First-principles data

AlLiC in P4/nmm by r2SCAN => ΔH_f -0.09 eV/atom
Pb2GaHf4NaN2 in P63/mmc by r2SCAN => ΔH_f -0.91 eV/atom
AlZn2Ir2 in I4/mmm by r2SCAN => ΔH_f -0.57 eV/atom
V9S16 in Pm by r2SCAN => ΔH_f -1.06 eV/atom
Al4GeSb2Te in I-42m by r2SCAN+rVV10 => ΔH_f -0.24 eV/atom
Zr5U4C9 in P-3m1 by r2SCAN => ΔH_f -0.68 eV/atom
Be7Cd31Tl2S40 in P1 by r2SCANh => ΔH_f -0.84 eV/atom
Ac6AsS5 in P-3m1 by r2SCAN => ΔH_f -2.22 eV/atom
SnSc2S4 in C2/m by r2SCAN+rVV10 => ΔH_f -1.69 eV/atom
Lu4Sr2Si9CN16 in Cm by r2SCAN => ΔH_f -1.44 eV/atom
ZrMg22Tb6 in R3m by r2SCAN => ΔH_f -0.04 eV/atom
TcV2Si in F-43m by PBEsol => ΔH_f -0.42 eV/atom